Calculated properties

We ran revPBE on KY₃S₃TeSe (P6̄, #174) and found that its orientationally averaged effective hole mass (harmonic average) is 0.773 m0.